Calculated properties

copper(I) bromide (CuBr), isolated sheet, at the lattice parameters of CuI | DFT (PBEsol) | ionization energy: 5.20 eV
BiSb$_{5}$Se$_{3}$Te$_{6}$, isolated sheet | PBE0@PBE | ionization energy: 5.40 eV
TiPt$_{2}$S$_{2}$Se$_{4}$, isolated sheet, uniaxial strain ε$_{xx}$ = +2%, x ∥ shortest lattice vector | DFT (PBE) (remark: doubtful) | ionization energy: 5.64 eV
Hf2ZrS6, sheet, -0.75% biaxial strain in its plane | HSEsol | ionization energy: 6.86 eV
germanium monoxide (GeO), isolated sheet | DFT (PBE) | ionization energy: 5.47 eV
WMoS$_{4}$, isolated sheet, +1.5% in-plane biaxial strain | HSEsol | ionization energy: 6.29 eV
Sn$_{2}$ZnO$_{3}$, isolated sheet | DFT (PBEsol) | ionization energy: 5.22 eV
In2PBr, sheet | HSE06@PBE (remark: doubtful: the k-points may have missed a band edge, or a crossing of bands) | ionization energy: 5.75 eV
germanium selenide (GeSe), isolated sheet, +3% in-plane biaxial strain | r2SCAN+rVV10 | ionization energy: 5.10 eV
GeSSe, sheet | DFT (r2SCAN) | ionization energy: 6.06 eV
WSeTe, isolated sheet, -1.2% in-plane biaxial strain | DFT (PBEsol) | ionization energy: 4.81 eV
germanium telluride (GeTe), isolated sheet | HSE06@PBE | ionization energy: 4.10 eV
SbGaSe$_{2}$Te, isolated sheet, +0.5% in-plane biaxial strain | DFT (r2SCAN) (remark: doubtful) | ionization energy: 4.49 eV
In$_{2}$GaSe$_{2}$S, isolated sheet, uniaxial strain ε$_{xx}$ = +1.5%, x ∥ shortest lattice vector | PW91 | ionization energy: 6.05 eV
HfSn2S5Se, sheet | SCAN (remark: doubtful) | ionization energy: 6.67 eV
copper tungsten sulfide (Cu$_{2}$WS$_{4}$), isolated sheet, +2% in-plane biaxial strain | WC | ionization energy: 5.72 eV